## In$_{0.5}$Ga$_{0.5}$As(110) surface without adsorbates, reaction Ga(CH3)3(g) → Ga(CH3)2* + CH3* (dissociative adsorption; Ga(CH3)2 goes to the As atom and CH3 to the Ga atom) at two bonded surface atoms (bare Ga and bare As), 1.46 nm² surface cell
r²SCAN+rVV10 results
remark: one random arrangement of the alloy
zero-point correction to the adsorption energy before reaction: 0.05 eV
zero-point correction to the reaction energy (from the separated reactants to the product): 0.05 eV

## reaction Ir(chd)* → Ir(cyclo[CH$_2$CHCHCHCHCH])* + H* on Ir(100), chd: 1,3-cyclohexadiene
RPBE//rev-vdW-DF2 results
activation barrier from the adsorbed reactant: 1.09 eV

## isolated Au adatom on Al(111) under 3% biaxial tensile strain
transition-state theory on r²SCAN+rVV10 results
remark: not checked against measurements; only a scale, as the barrier is under 3 kT
rate per path of hopping in the easiest direction (250 °C): 1.4e+11 s⁻¹
rate per path of hopping in the easiest direction (400 °C): 2.4e+11 s⁻¹

## alpha-quartz silicon(IV) oxide [P3$_2$21], complex of substitutional Mg on the Si site and substitutional Mg on the Si site, charge -1, spin 1/2, about C1 symmetry, nucleus: Si with 4 O at 1.56 to 1.64 Å, 3.88 Å from the atom with the most spin
r²SCAN on HSE06 geometries results
remark: the isotropic part lacks core polarization
isotropic ²⁹Si hyperfine coupling a: -3.23 MHz
axial ²⁹Si hyperfine coupling b (A∥ = a + 2b): -0.75 MHz